{"compound": "tetragonal rutile SnO2", "system": "Co atom occupying a Sn lattice site, charge +1, spin 1, about C2v symmetry, nucleus: Sn with 6 O at 2.06 to 2.09 Å, 3.15 Å from the atom with the most spin, mean of 2 alike", "method": "PBEsol on HSE06 geometries", "remark": "the ground state is unsure; another electronic state than HSE06's; not a gapped ground state in this method; the isotropic part lacks core polarization", "a_iso(¹¹⁹Sn) [MHz]": 57.7, "anisotropic ¹¹⁹Sn hyperfine coupling constant b (A∥ = a + 2b) [MHz]": -0.40}
{"compound": "monoclinic HfO2", "system": "pair made of a Sn atom occupying a Hf lattice site and an Y atom occupying a Hf lattice site, charge +1, spin 1, about C1 symmetry, nucleus: Sn with 6 O at 2.00 to 2.13 Å, part of the defect, 4.52 Å from the atom with the most spin", "method": "HSE", "remark": "the isotropic part lacks core polarization", "a_iso(¹¹⁹Sn) [MHz]": 51.3, "anisotropic ¹¹⁹Sn hyperfine coupling constant b (A∥ = a + 2b) [MHz]": 3.02}